| compound | space group | system | method | remark | result |
|---|---|---|---|---|---|
| titanium trisulfide (TiS3) | P21/m, #11 | N_i | r2SCAN+rVV10, against HSE06's band edges | - | donor energy level below the bottom of the conduction band 0.73 eV; EA − EV 0.56 eV; trap depth of the deepest defect level, relative to the nearest band edge 0.52 eV |
| Nb2MoO8 | P1 | Ru on Mo's site | r2SCAN, against HSE06's band edges | - | donor energy level below the bottom of the conduction band 2.06 eV; EA − EV 1.74 eV; trap depth of the deepest defect level, relative to the nearest band edge 1.56 eV; peak emission energy Eem of the defect 1.01 eV; classical barrier for nonradiative carrier capture 0.35 eV |
| Ba3SiS5 | Pnma, #62 | Co_Si | r2SCAN+rVV10, against HSE06's band edges | - | donor energy level below the bottom of the conduction band 3.15 eV; EA − EV 0.94 eV; trap depth of the deepest defect level, relative to the nearest band edge 1.71 eV |
| SnMg2GeP4 | I-4, #82 | Co_Ge | r2SCAN, against HSE06's band edges | - | donor energy level below the bottom of the conduction band 1.68 eV; EA − EV 0.89 eV; trap depth of the deepest defect level, relative to the nearest band edge 0.95 eV; peak emission energy Eem of the defect 1.14 eV; classical barrier for nonradiative carrier capture 1.77 eV |
| kyanite (Al2SiO5) | P-1 | interstitial P | r2SCAN, against HSE06's band edges | - | donor energy level below the bottom of the conduction band 2.89 eV; EA − EV 4.81 eV; trap depth of the deepest defect level, relative to the nearest band edge 3.47 eV |
| sphalerite-type cadmium selenide | - | Cu_i | a hydrogen-like model (on r2SCAN's band mass) | a hydrogen-like estimate | donor energy level below the bottom of the conduction band 0.02 eV; trap depth of the deepest defect level, relative to the nearest band edge 0.02 eV |
| InZnAsSe | R3m, #160 | Pd_i | r2SCAN+rVV10, against HSE06's band edges | - | donor energy level below the bottom of the conduction band 0.65 eV; trap depth of the deepest defect level, relative to the nearest band edge 0.37 eV |
| Mo4Lu2O15 | P21/c, #14 | As_i | r2SCAN, against HSE06's band edges | - | donor energy level below the bottom of the conduction band 0.93 eV; EA − EV 4.03 eV; trap depth of the deepest defect level, relative to the nearest band edge 2.21 eV |
| strontium orthogermanate (Sr2GeO4) | Pna21, #33 | Na_i | r2SCAN, against HSE06's band edges | - | donor energy level below the bottom of the conduction band 0.79 eV; EA − EV 4.68 eV; trap depth of the deepest defect level, relative to the nearest band edge 0.79 eV |
| PbSb2O6-type CaSb2O6 | P-31m | interstitial Ag | r2SCAN, against HSE06's band edges | - | donor energy level below the bottom of the conduction band 0.65 eV; trap depth of the deepest defect level, relative to the nearest band edge 1.47 eV |
| layered monoclinic germanium(IV) sulfide | - | Ag_Ge | r2SCAN+rVV10, against HSE06's band edges | - | donor energy level below the bottom of the conduction band 1.71 eV; EA − EV 1.76 eV; trap depth of the deepest defect level, relative to the nearest band edge 1.71 eV |
| Zn2TaN3 | Cmc21 | interstitial O | r2SCAN, against HSE06's band edges | - | donor energy level below the bottom of the conduction band 2.67 eV; EA − EV 2.14 eV; trap depth of the deepest defect level, relative to the nearest band edge 1.35 eV |
| BeMgSi2P4 | I-4, #82 | C_P | r2SCAN, against HSE06's band edges | - | donor energy level below the bottom of the conduction band 1.81 eV; EA − EV 0.34 eV; trap depth of the deepest defect level, relative to the nearest band edge 0.34 eV |
| Be3ZnSe4 | P-43m, #215 | Ge_Se | r2SCAN, against HSE06's band edges | - | donor energy level below the bottom of the conduction band 2.61 eV |
| beta-cadmium diphosphide | - | Co_i | r2SCAN, against HSE06's band edges | - | donor energy level below the bottom of the conduction band 1.44 eV; EA − EV 1.79 eV; trap depth of the deepest defect level, relative to the nearest band edge 0.70 eV |
| alpha-PbO2-type magnesium fluoride | - | Li_i | a hydrogen-like model (on r2SCAN's band mass) | a hydrogen-like estimate | donor energy level below the bottom of the conduction band 0.25 eV; trap depth of the deepest defect level, relative to the nearest band edge 0.25 eV |
| pyrochlore Sc2Si2O7 | Fd-3m | interstitial P | r2SCAN, against HSE06's band edges | - | donor energy level below the bottom of the conduction band 1.26 eV; EA − EV 4.41 eV; trap depth of the deepest defect level, relative to the nearest band edge 2.27 eV |
| ZnMoO4 | P-1 | interstitial Ag | r2SCAN, against HSE06's band edges | - | donor energy level below the bottom of the conduction band 0.78 eV; EA − EV 4.79 eV; trap depth of the deepest defect level, relative to the nearest band edge 0.92 eV |
| Ba2Y2O5 | C2/m | interstitial Li | a hydrogen-like model (on r2SCAN's band mass) | a hydrogen-like estimate | donor energy level below the bottom of the conduction band 0.04 eV; trap depth of the deepest defect level, relative to the nearest band edge 0.04 eV |
| ZrOSe | P213 | interstitial Na | r2SCAN, against HSE06's band edges | - | donor energy level below the bottom of the conduction band 0.04 eV; trap depth of the deepest defect level, relative to the nearest band edge 0.04 eV |
| tungsten(VI) oxide (WO3) | Pbcm, #57 | N_O | r2SCAN, against HSE06's band edges | - | donor energy level below the bottom of the conduction band 1.27 eV; trap depth of the deepest defect level, relative to the nearest band edge 1.27 eV; EA − EV 1.63 eV; classical barrier for nonradiative carrier capture 0.05 eV; acceptor PL peak energy 0.46 eV |
| cinnabar-type HgSe | P3221 | P on Se's site | r2SCAN+rVV10, against HSE06's band edges | - | donor energy level below the bottom of the conduction band 1.02 eV; EA − EV 0.40 eV; trap depth of the deepest defect level, relative to the nearest band edge 0.40 eV |
| monoclinic zirconium dioxide | P21/c, #14 | Mg_Zr | r2SCAN, against HSE06's band edges | - | donor energy level below the bottom of the conduction band 4.30 eV; EA − EV 1.26 eV; trap depth of the deepest defect level, relative to the nearest band edge 1.26 eV |
| K2Zn2O3 | P21/c | interstitial Cu | a hydrogen-like model (on r2SCAN's band mass) | a hydrogen-like estimate | donor energy level below the bottom of the conduction band 0.04 eV |
| Zn2SiO4 | Pbca | Ag on Zn's site | r2SCAN, against HSE06's band edges | - | donor energy level below the bottom of the conduction band 3.60 eV; EA − EV 2.36 eV; trap depth of the deepest defect level, relative to the nearest band edge 2.29 eV |
| Mg2TeSe | R3m | As on Te's site | r2SCAN+rVV10, against HSE06's band edges | - | donor energy level below the bottom of the conduction band 2.44 eV; EA − EV 0.90 eV; trap depth of the deepest defect level, relative to the nearest band edge 0.90 eV |
| Ag2HgGeTe2S2 | C2 | interstitial Zn | r2SCAN+rVV10, against HSE06's band edges | - | donor energy level below the bottom of the conduction band 0.07 eV; trap depth of the deepest defect level, relative to the nearest band edge 0.07 eV |
| beta-indium monoselenide | P63/mmc, #194 | Br_i | a hydrogen-like model (on r2SCAN+rVV10's band mass) | a hydrogen-like estimate | donor energy level below the bottom of the conduction band 0.02 eV; trap depth of the deepest defect level, relative to the nearest band edge 0.02 eV |
| BeZn3Se4 | P-43m, #215 | W_Zn | r2SCAN, against HSE06's band edges | - | donor energy level below the bottom of the conduction band 0.89 eV; EA − EV 2.46 eV; trap depth of the deepest defect level, relative to the nearest band edge 1.19 eV |
| TiZr3O8 | I-42m, #121 | F_i | r2SCAN, against HSE06's band edges | - | donor energy level below the bottom of the conduction band 3.29 eV; EA − EV 1.84 eV; trap depth of the deepest defect level, relative to the nearest band edge 1.84 eV |
| Sn3GeO8 | Immm, #71 | Nb_Sn | r2SCAN, against HSE06's band edges | - | donor energy level below the bottom of the conduction band 0.58 eV; trap depth of the deepest defect level, relative to the nearest band edge 0.58 eV |
| Sr2Al2O5 | Ima2 | interstitial C | r2SCAN, against HSE06's band edges | - | donor energy level below the bottom of the conduction band 1.85 eV; EA − EV 3.03 eV; trap depth of the deepest defect level, relative to the nearest band edge 2.26 eV |